First-principles data

Ti₃SnO₈ (C222); AM05; energy of mixing ΔE_mix (reference states: TiO₂ and SnO₂, both in space group I41/amd) 27.94 meV per atom
TiSnO₄ (I-4m2); rigid-ion Morse (force field); energy of mixing ΔE_mix (reference states: TiO₂ and SnO₂, both in space group I41/amd) 12.22 meV per atom
TiSn₃O₈ (C222); AM05; energy of mixing ΔE_mix (reference states: TiO₂ and SnO₂, both in space group I41/amd) 21.54 meV per atom